First-principles data

When a free-standing 2D crystal of GeTe (germanium telluride) is calculated with DFT-LDA, the valence band maximum below the vacuum level is 4.58 eV.
When a (100)-oriented surface of BiPO4 (bismuth phosphate) (Cmcm, #63) (thickness t = 10.5 Å) is calculated with MS2, the valence band maximum below the vacuum level is 7.47 eV.